DFT results

Ga₃SeP₂ (Immm) was studied in PET-OMat-S (machine-learned potential), where its arithmetic mean of the Voigt and Reuss shear moduli equals 39.53 GPa, its VRH Young's modulus equals 100.7 GPa, its Poisson's ratio (Voigt–Reuss–Hill average) equals 0.273, its longitudinal wave speed cL in a polycrystal equals 4.879 km/s, its shear sound speed (polycrystalline) equals 2.725 km/s and its Debye temperature (elastic) equals 343.4 K.

Within GGA-PBEsol, RbBaSb (P4/nmm) is found to have an arithmetic mean of the Voigt and Reuss shear moduli of 7.17 GPa, a VRH Young's modulus of 18.77 GPa, a C11 of 26.47 GPa, a C12 of 14.26 GPa and a C13 of 9.41 GPa.